DFT results

According to r2SCAN, monoclinic tungsten trioxide (P21/c, #14) (for T = 300 K) has a 100 × F_cubic/F_harmonic at classical thermal displacements of 13, a percentage of the inverse lifetime of heat-carrying phonons due to four-phonon collisions of 9 and a tunnelling contribution as a percentage of thermal conductivity of 11.

At the r2SCAN level, InNbO4 (indium niobate) (Pnc2, #30) (for T = 300 K) shows a 100 × F_cubic/F_harmonic at classical thermal displacements of 14, a percentage of the inverse lifetime of heat-carrying phonons due to four-phonon collisions of 3 and a tunnelling contribution as a percentage of thermal conductivity of 4.

According to r2SCAN, SrYAgSe2S (Cmcm, #63) (for T = 600 K) has a 100 × F_cubic/F_harmonic at classical thermal displacements of 30, a percentage of the inverse lifetime of heat-carrying phonons due to four-phonon collisions of 22 and a tunnelling contribution as a percentage of thermal conductivity of 21.

At the r2SCAN level, La3Si2O8F (C2/c) (at 600 K) shows a 100 × F_cubic/F_harmonic at classical thermal displacements of 20, a percentage of the inverse lifetime of heat-carrying phonons due to four-phonon collisions of 17 and a tunnelling contribution as a percentage of thermal conductivity of 41.

According to r2SCAN+U, MgMn(CO3)2 (R-3) (at 300 K) has a 100 × F_cubic/F_harmonic at classical thermal displacements of 12, a percentage of the inverse lifetime of heat-carrying phonons due to four-phonon collisions of 9 and a tunnelling contribution as a percentage of thermal conductivity of 4.

At the r2SCAN level, ilmenite-type NaMgCl3 (for T = 300 K) shows a 100 × F_cubic/F_harmonic at classical thermal displacements of 23, a percentage of the inverse lifetime of heat-carrying phonons due to four-phonon collisions of 11 and a tunnelling contribution as a percentage of thermal conductivity of 19.

According to r2SCAN+U, Cr2ReO6 (P42/mnm, #136) (for T = 600 K) has a 100 × F_cubic/F_harmonic at classical thermal displacements of 19, a percentage of the inverse lifetime of heat-carrying phonons due to four-phonon collisions of 4 and a tunnelling contribution as a percentage of thermal conductivity of 3.

At the r2SCAN level, Ba4Hf3O10 (I4/mmm) (at 300 K) shows a 100 × F_cubic/F_harmonic at classical thermal displacements of 15, a percentage of the inverse lifetime of heat-carrying phonons due to four-phonon collisions of 14 and a tunnelling contribution as a percentage of thermal conductivity of 11.

According to r2SCAN, Cu2Al2TeSe3 (C2, #5) (for T = 300 K) has a 100 × F_cubic/F_harmonic at classical thermal displacements of 20, a percentage of the inverse lifetime of heat-carrying phonons due to four-phonon collisions of 14 and a tunnelling contribution as a percentage of thermal conductivity of 2.

According to r2SCAN+U, In2AlVO6 (R3, #146) (for T = 300 K) has a 100 × F_cubic/F_harmonic at classical thermal displacements of 14, a percentage of the inverse lifetime of heat-carrying phonons due to four-phonon collisions of 4 and a tunnelling contribution as a percentage of thermal conductivity of 5.

At the r2SCAN+U level, Ca5Cr3O12Cl (P63, #173) (for T = 300 K) shows a 100 × F_cubic/F_harmonic at classical thermal displacements of 18, a percentage of the inverse lifetime of heat-carrying phonons due to four-phonon collisions of 17 and a tunnelling contribution as a percentage of thermal conductivity of 48.

At the r2SCAN+U level, FeOF (Pmn21) (at 300 K) shows a 100 × F_cubic/F_harmonic at classical thermal displacements of 16, a percentage of the inverse lifetime of heat-carrying phonons due to four-phonon collisions of 8 and a tunnelling contribution as a percentage of thermal conductivity of 4.